DFT results

Within harmonic transition-state theory on RPBE//rev-vdW-DF2, (CH3)2NNH2(ads) → CH3N(CH2)NH2(ads) + H(ads) on Mo(110) at a N(CH3)2 precoverage of 4.5 nm⁻² (in-plane cell area 1.12 nm²) (remark: the layer rearranges into a higher form than its reference, and a lower one may exist; the barrier may be too high, as the path starts above the reactants' lowest state; may be too fast, as any rise to the separated fragments isn't counted; the reactant is unbound in this method, so this means little) is found to have a log10 of the rate constant of the forward reaction in s⁻¹ at 200 °C of 0.6, a log10 of the rate constant of the forward reaction in s⁻¹ at 300 °C of 2.6 and a log10 of the rate constant of the forward reaction in s⁻¹ at 400 °C of 4.1.
Within PBEsol on HSE06 geometries, Va_{O}-Hf_{Al} in θ-Al2O3 (C2/m) (charge 0, spin 1/2, on the Al site with 6 O at a mean 1.93 Å and the O site with 3 Al at a mean 1.79 Å, about Cs symmetry, nucleus: Al with 6 O at 1.86 to 2.02 Å, 3.21 Å from the atom with the most spin, mean of 2 alike) (remark: the isotropic part lacks core polarization) is found to have an isotropic ²⁷Al HFCC of 13.0 MHz and an axial part b of the aluminum-27 hyperfine interaction (A∥ = A_iso + 2b) of 0.69 MHz.
Within PBEsol (partly with r²SCAN force constants) + T-matrix and Boltzmann transport, Au on Ga's site in wurtzite GaN (P63mc) (charge -2, no free-carrier scattering, 1e20 defects/cm³) (remark: the same calculation in r2SCAN missed its lab check on dopants that give free carriers; from a small supercell, whose images affect the defect strongly; rough, as an atom is too loosely held to be harmonic) is found to have a mean phonon-defect scattering rate at 1 THz (mass perturbation only) of 0.19 ns⁻¹, a mean phonon-defect scattering rate at 1.5 THz (mass perturbation only) of 1.2 ns⁻¹, a mean phonon-defect scattering rate at 2 THz (mass perturbation only) of 5.9 ns⁻¹, a mean phonon-defect scattering rate at 3 THz (mass perturbation only) of 130 ns⁻¹, a mean phonon-defect scattering rate at 4 THz (mass perturbation only) of 59 ns⁻¹ and a mean phonon-defect scattering rate at 6 THz (mass perturbation only) of 32 ns⁻¹.
vacant O site near the boundary between non-crystalline La2O3 and non-crystalline HfO2 (a-HfO2 side, 2.2 Å from interface 2, site with 4 Hf nearest neighbors) was studied in TASK (remark: one site in one model; the same calculation in HSE06 missed its lab check), where its thermodynamic charge-state transition energy (0/-2) measured from the valence band top of amorphous La2O3 equals 3.60 eV.
cubic InAs (F-43m) ((100) biaxial tension, equal in-plane strains, zero out-of-plane normal stress) was studied in r2SCAN meta-GGA, where its through-thickness strain at 12% equibiaxial strain equals -14.8 %, its through-thickness strain at 14% equibiaxial strain equals -17.6 %, its through-thickness strain at 16% equibiaxial strain equals -20.4 %, its through-thickness strain at 18% equibiaxial strain equals -23.8 %, its through-thickness strain at 20% equibiaxial strain equals -27.9 % and its through-thickness strain at 21% equibiaxial strain equals -30.2 %.
Within r²SCAN-D4/SMD//B3LYP-D4, the aqueous cleavage of the Si-Si bond of Si(SiH3)3-SiH3 (a cluster model of silicon) by OH⁻ (3 further explicit waters, etchant at 1 mol/L, associative path) (remark: this method missed its lab check) is found to have an effective activation Gibbs energy at 25 °C (maximum rise above the lowest preceding minimum, reactants included) of 54.1 kJ/mol and a log10 of the Eyring rate constant per bond (s⁻¹) at 25 °C and 1 M etchant of 3.3.
Br_{O} in monoclinic HfO2 (charge +2, spin 1/2, on the O site with 3 Hf at a mean 2.08 Å, about C1 symmetry, nucleus: O with 3 Hf at 2.04 to 2.15 Å, 2.64 Å from the atom with the most spin) was studied in HSE06 hybrid DFT (remark: this charge is never the stable one), where its a_iso(¹⁷O) equals -7.60 MHz, its ¹⁷O dipolar hyperfine coupling T (A∥ = a_iso + 2T) equals -6.12 MHz, its electric quadrupole interaction constant eQV_zz/h of O-17 equals -0.91 MHz, its asymmetry of the EFG tensor equals 0.32, its spin-up minus spin-down electron count in the atom's Voronoi cell equals 0.034 electrons and its spin-up minus spin-down s occupation in the atom's PAW sphere equals 0.001 electrons.
acetylacetone (enol) adsorbed on bare Si(111), with adatoms and rest atoms (2×2) (coverage 0.65 per nm², reacted: split into C5H7O2 (on Si) and H (on Si), 1 O-H bond opened) was studied in HSE06-D3//r²SCAN+rVV10 (remark: the same calculation in r2SCAN+rVV10 missed its lab check; other products may be lower), where its adsorption energy of the reacted state relative to the gas-phase molecule (negative if exothermic) equals -2.67 eV.
An ordered monolayer of the phosphonic acid C10H6F17O3P (R-PO(OH)2 → RPO3H* + H*, R = 1H,1H,2H,2H-perfluorodecyl, H* on a surface anion) on bare tetragonal SrTiO3(001), TiO2-ended was studied in rev-vdW-DF2 (remark: not checked against measurements; a small difference, which magnifies errors), where its ΔE_rxn per additional molecule for a coverage change from 1.65 to 2.20 nm⁻² (exothermic if negative) equals -3.1 eV and its ΔE_rxn per additional molecule for a coverage change from 2.20 to 3.30 nm⁻² (exothermic if negative) equals -3.9 eV.
the reaction Al(N(CH3)2)(Me-amd)* → Al(N(CH3)2)* + Me-amd* on Al/Ru-terminated RuAl(110) (Me-amd: N,N'-dimethylacetamidinate) was studied in optB88-vdW//rev-vdW-DF2 (remark: the same calculation in rev-vdW-DF2 missed its lab check), where its ETS − EIS, with the adsorbed reactant as initial state equals 0.66 eV.
the RuO2/AlN/RuO2 stack in short circuit ((0001)-oriented wurtzite film, O-terminated (101) electrodes) (8 cation planes thick, rutile RuO2 strained to fit the film, single domain, polarized from bottom to top, with one N moved from the film's outermost layer into the electrode at the top interface, one per 50 Å², neutral cell) was studied in r²SCAN+rVV10 (remark: not checked against measurements; an electrode reconstructed), where its post-relaxation distance from the vacant lattice site to the closest O equals 2.55 Å, its post-relaxation distance from the vacant lattice site to the closest N equals 2.94 Å, its post-relaxation distance from the vacant lattice site to the closest Al equals 1.83 Å, its post-relaxation distance between the moved N and the closest Ru equals 1.86 Å and its post-relaxation distance between the moved N and the closest O equals 1.33 Å.
Within DD-PBE0 on HSE06 geometries, Pb_{Zr} in monoclinic ZrO2 (charge -1, spin 1/2, about C1 symmetry, nucleus: O with 3 Zr at 2.13 to 2.23 Å and 1 Pb at 2.38 Å, 2.38 Å from the atom with the most spin) (remark: this charge is never the stable one) is found to have an a_iso(¹⁷O) of -31.8 MHz, a ¹⁷O dipolar hyperfine coupling T (A∥ = a_iso + 2T) of -10.7 MHz, an electric quadrupole interaction constant eQV_zz/h of O-17 of -0.96 MHz and a spin-up minus spin-down electron count in the atom's Voronoi cell of 0.071 electrons.
Within LAK on r²SCAN geometries, tantalum-doped anatase TiO2 (I41/amd), 3.12% Ti-site substitution, 9.1×10²⁰ cm⁻³ (periodic neutral impurities, r2SCAN lattice of the undoped host, spin-orbit coupling neglected) (remark: the same calculation in HSE06 missed its lab check) is found to have a Fermi level with the valence band maximum set to zero of 3.122 eV, an electron Drude effective mass of 0.906 m0 and a bare plasma frequency ωp of 1.18 eV.
a single Co atom adsorbed at the B step edge (triangular microfacet) of Zr(0001) was studied in transition-state theory on RPBE with PBEsol's prefactor (remark: the same calculation in r2SCAN+rVV10 missed its lab check on barriers; the program warned about an electronic state; functionals disagree on its spin; the slab's magnetism may be an artefact), where its terrace hopping rate per path at 25 °C equals 8e+07 s⁻¹, its terrace hopping rate per path at 100 °C equals 7.2e+08 s⁻¹, its terrace hopping rate per path at 250 °C equals 8.8e+09 s⁻¹ and its terrace hopping rate per path at 400 °C equals 3.5e+10 s⁻¹.
the vapor-phase ligand metathesis of InF3 with TiCl4 giving InClF2 and TiCl3F was studied in r²SCAN-D4//ωB97X-D3(BJ) (remark: not checked against measurements), where its molar reaction enthalpy ΔrH at T = 298 K equals -84.5 kJ/mol.
gaseous MnCp(CO)(PF3) (name: carbonyl(cyclopentadienyl)(trifluorophosphine)manganese) was studied in ωB97X-D3(BJ) (remark: a ground state's spin is unsure), where its center-to-ligand d_min(Mn–C) equals 1.853 Å, its longest Mn–C distance from the central atom to a ligand equals 2.177 Å, its distance between the manganese and phosphorus atoms equals 2.119 Å, its ∠(C–Mn–Cp_cent) equals 131 °, its θ_C-Mn-P equals 102 ° and its Cnt–Mn–P angle (Cnt = cyclopentadienyl centroid) equals 127 °.